amorphous In-Ga-Zn oxide (In:Ga:Zn = 1:3:6), O atom (bonded to 1 In, 1 Ga and 2 Zn; 2.45 Å from the defect) at an O vacancy holding one H (charge +1; as H on metal; the missing O was bonded to 2 Ga and 2 Zn; nearest metals Ga at 1.8 Å, Ga at 2.3 Å, Zn at 2.3 Å, Zn at 2.5 Å and Zn at 3.2 Å) by r²SCAN (remark: such values missed their lab check; a learned potential made the glass) => ¹⁷O C_Q 3.71 MHz, asymmetry ηQ of the quadrupole coupling tensor 0.52
gas-phase dissociative ionization e⁻ + SnMe3(NSi2H6) → SnMe3⁺ + NSi2H6 + 2 e⁻ by PBE0-D3(BJ)//ωB97X-D3(BJ) (remark: not checked against measurements) => 0 K thermochemical threshold energy 9.93 eV
non-crystalline InGaZnO₄, 12 non-hydroxyl O atoms (those within 4 Å of the defect) at interstitial H (charge +1; as a hydroxyl; nearest metals In at 2.5 Å, In at 2.7 Å, In at 2.7 Å, Ga at 2.7 Å and Ga at 2.8 Å) by r²SCAN (remark: not checked against measurements; a learned potential made the glass; without the cell's charged background, about 0.2 eV higher per unit of positive charge) => average O 1s XPS binding-energy shift (initial-state approximation, referenced to the same atoms without the defect) 0.14 eV
pair of neutral Cr and Fe atoms in vacuum, lowest electronic state found, the interaction energy over the bare nuclei's repulsion by scalar-relativistic r²SCAN (remark: not checked against measurements) => screening function φ(1.8 Å) -8.08e-06, screening function φ(2 Å) -0.000147
the gas-phase reaction GaMe2(iBu) → GaHMe2 + Me2C=CH2 by transition-state theory on PBE0-D3(BJ) (remark: not checked against measurements) => log10 of the first-order rate coefficient at the high-pressure limit, in s⁻¹, at 200 °C -1.6, log10 of the first-order rate coefficient at the high-pressure limit, in s⁻¹, at 300 °C 0.9, log10 of the first-order rate coefficient at the high-pressure limit, in s⁻¹, at 400 °C 2.6
CCl₂I⁺ formation from gas-phase CCl₂BrI (e⁻ + CCl₂BrI → CCl₂I⁺ + Br + 2e⁻) by B2GP-PLYP-D3(BJ)//ωB97X-D3(BJ) (remark: this method's mean absolute error is over its lab check's limit) => 0 K thermochemical threshold energy 9.94 eV
Si adatom on Ag(111) by RPBE (remark: not checked against measurements) => E_ads (vs. isolated atom, negative = bound) -2.711 eV
Hf5 In4 Rh2 (Pbam), r2SCAN structure, axes c < a < b by r²SCAN => G/A (ballistic) across (111) 0.332 ×10¹⁵ S/m²
elementary step NH₂* + O* → NH* + OH* on Ru(101̄5) by RPBE//rev-vdW-DF2 (remark: not checked against measurements) => ΔE of reaction with adsorbates at infinite separation 0.43 eV
Ge-Ge bond oxidation by aqueous peracetic acid (Ge cluster model Ge(GeH₃)₂F-GeH₃), 3 further explicit waters, etchant at 1 mol/L, one-step oxidation by ωB97M-V/SMD//B3LYP-D4 (remark: this method missed its lab check) => electronic complexation energy (reactant complex minus separated reactants) -38.1 kJ mol⁻¹, electronic energy of the product complex relative to the isolated reactants -422.2 kJ mol⁻¹
monoclinic (P21/c) HfO₂ where La and Ti occupy 12.5% and 6.25% of the cation sites and compensating vacancies occupy 3.12% of the O sites, stress-free, one quasi-random Hf26La4Ti2O62 cell by r²SCAN (remark: not checked against measurements) => ε∞ (mean) 4.61
an isolated pair of neutral Al and Ti atoms, lowest electronic state found, relative to the separate atoms by scalar-relativistic PBE0 (remark: not checked against measurements) => interaction energy at a separation of 0.15 Å 10029.3 eV, interaction energy at a separation of 0.2 Å 5735.6 eV, interaction energy at a separation of 0.25 Å 3615.2 eV, interaction energy at a separation of 0.3 Å 2469.7 eV, interaction energy at a separation of 0.35 Å 1729.0 eV, interaction energy at a separation of 0.4 Å 1209.3 eV
4H-SiC:Sn (P63mc, [Sn] = 1.3×10²¹ cm⁻³, 2.78% of Si sites), periodic array of neutral dopants, site beside 4 C (hexagonal), at the undoped r2SCAN lattice, site symmetry 3m, no spin-orbit coupling by TASK on r²SCAN geometries (remark: not checked against measurements; another form is close in energy, and other methods may prefer it) => EV(doped) − EV(undoped) with the host cores aligned 0.032 eV, Bloch spectral weight of the VB edge 92 %, Sn character of the VBM 3.4 %, doping-induced conduction band edge shift (aligned at the host cores) 0.018 eV, fraction of spectral weight preserved at the conduction band edge 98 %, CBM weight on Sn 2.4 %
ionizing electron–H₃PO₃ collision producing HOPHO + OH⁺ + 2e in the gas phase, parent molecule: phosphonic acid by PBE0-D3(BJ)//ωB97X-D3(BJ) (remark: not checked against measurements) => 0 K thermochemical threshold energy 17.84 eV
gaseous PbBr3, name: lead tribromide by ωB97M-V//ωB97X-D3(BJ) => Br 4p character of the vertically ionized orbital 62 %, Pb 6s character of the vertically ionized orbital 22 %, Pb 6p character of the vertically ionized orbital 14 %, r_rms of the orbital vacated on vertical ionisation 2.5 Å
HfSi (Pnma), randomly placed Hf vacancies, 6.2 per 100 lattice sites, or 12% of the Hf sites by LDA on PBEsol geometries => electronic density of states at the Fermi energy, N(EF) 0.41 states/(eV atom)